Simulation summary

the reaction Ru(C2H5)Cp(CO)2* + O* → Ru(C2H5)Cp(CO)* + CO2* on Ru(0001) precovered with 7.5 O per nm² (slab area 1.59 × 10⁻¹⁴ cm² per cell) was studied in optB88-vdW//rev-vdW-DF2 (remark: the same calculation in rev-vdW-DF2 missed its lab check on clean surfaces' barriers; an adsorbed state may be short-lived; the barrier may be too low, as DFT didn't follow the whole path), where its activation barrier with respect to the separately adsorbed reactants equals 1.52 eV.
the CHCHCHCH(CH)O* + O* → CHCHCHCH(C)O* + OH* step on the (111) surface of Mo was studied in RPBE//rev-vdW-DF2, where its activation barrier with respect to the separately adsorbed reactants equals 0.83 eV.